DFT results

diamond cubic Si [Fd-3m], interstitial Os, charge 0, spin 1, about Td symmetry, nucleus: Si with 4 Si at 2.32 to 2.35 Å, 4.78 Å from the atom with the most spin, mean of 4 alike | HSE (remark: the isotropic part lacks core polarization) | Fermi-contact hyperfine coupling a for silicon-29 5.87 MHz | b(²⁹Si) (A∥ = a + 2b) 0.35 MHz